AgAu7 (Pmmm)
functional: PBEsol
volume: 16.9 Å³ per atom

PbHg3SeTe3 (P4/mmm), at 3 GPa
functional: PBEsol
remark: doubtful
density of states within about 0.2 eV of the Fermi level: 0.435 states/eV per atom

ScZn2Ge (P4/mmm)
functional: SevenNet-0 (machine-learned potential)
shear modulus (Hill average): 21.07 GPa
Young's modulus (Hill average): 58.69 GPa
elastic constant C11: 125.2 GPa
elastic constant C12: 90.36 GPa
elastic constant C13: 72.70 GPa
elastic constant C33: 107.4 GPa

V2STe2 (P-6m2), no spin
functional: PBEsol
density of states within about 0.4 eV of the Fermi level: 1.032 states/eV per atom
energy relative to the ferromagnetic start: 65.57 meV per V atom

AuBS2 (P3m1)
functional: r²SCAN
formation energy: 0.07 eV per atom

Sn2In5Ag3Au2 (Cm)
functional: revPBE
density of states within about 0.4 eV of the Fermi level: 0.363 states/eV per atom

TaMoN2 (R-3m)
functional: r²SCAN
volume: 10.4 Å³ per atom

W2S3Se, sheet, +0.5% uniaxial strain along a shortest lattice vector
functional: GFN1-xTB (tight binding)
energy relative to the unstrained cell: 0.259 meV/atom
uniaxial stress, positive in tension: 0.550 N/m

Ti6HfC7 (R-3m), at a pressure of 4 GPa
functional: PBE
volume: 10.4 Å³ per atom

Zn2Ni5Fe3 (P4/mmm), biaxially strained by +1.5% in the (001) plane, cell otherwise fixed
functional: PBE
magnetic moment: 1.03 μB per atom

Ti3Lu4O12 (R-3)
functional: SevenNet-l3i5 (machine-learned potential)
remark: without LO-TO splitting
highest zone-center phonon: 743 cm⁻¹

GaAlIn4Se3S3 (Cm), -1% equibiaxial strain in (001)
functional: SevenNet-l3i5+D3(BJ) (machine-learned potential)
remark: doubtful: it relaxed to a cell whose proportions differ from the given one's by over 8%
volume: 22.5 Å³ per atom